{"compound": "Ge", "system": "substitutional N impurity adjacent to a substitutional P impurity, experimental lattice constants, q = 0", "method": "r²SCAN", "3-atom average of the Ge net atomic charge (Bader) at 2.6 Å from the defect center [e]": 0.52, "3-atom average of the Ge net atomic charge (Bader) at 3.3 Å from the defect center [e]": 0.17, "5-atom average of the Ge net atomic charge (Bader) at 3.9 Å from the defect center [e]": -0.01, "3-atom average of the Ge net atomic charge (Bader) at 4.8 Å from the defect center [e]": -0.01}